SrMg4Ga2 (Cmmm), ion: N, by: interstitial, directions: 1
functional: a learned potential (on structures that it relaxed and DFT didn't)
E$_{m}$ (N_i, lowest-barrier path, MLIP): 0.86 eV